First-principles data

* Co in P63/mmc, randomly placed interstitial C atoms, 12.0 per 100 lattice sites, begun with parallel moments: PBEsol density of states at the Fermi level 0.92 states/(eV atom)
* a free-standing (111) film of 5 cation layers cut from monoclinic (P21/c) HfO2, at +3% biaxial strain, bare: LDA on r²SCAN+rVV10 geometries (remark: not checked against measurements) surface energy (mean of both faces, relative to the equally strained crystal) 1.73 J/m2, energy relative to the bulk monoclinic (P21/c) phase without strain 646.5 meV per cation, energy of the equally strained crystal that it was cut from relative to the bulk monoclinic (P21/c) phase without strain 89.7 meV per cation, magnitude of the difference between its faces' vacuum levels 0.00 eV
* a-InGaZnO (In:Ga:Zn = 2:3:1), O atom (bonded to 3 Ga; 3.46 Å from the defect) at an O vacancy holding one H (charge +1; as H on metal; the missing O was bonded to 2 In and 1 Ga; nearest metals Ga at 1.7 Å, In at 2.1 Å, In at 3.3 Å, In at 3.5 Å and Ga at 3.6 Å): HSE06 on r²SCAN geometries (remark: such values missed their lab check; a learned potential made the glass) quadrupole coupling C_Q of ¹⁷O 5.79 MHz
* erbium-doped HfO$_2$, monoclinic P21/c polymorph, 6.25% cation-site substitution, 1.56% of O sites vacant as compensation, relaxed lattice parameters and positions (zero stress), one Hf$_{30}$Er$_2$O$_{63}$ SQS, no configurational averaging: r²SCAN+rVV10 (remark: not checked against measurements) shortest edge of the pseudocubic cell 5.126 Å, middle edge of the pseudocubic cell 5.187 Å, longest edge of the pseudocubic cell 5.290 Å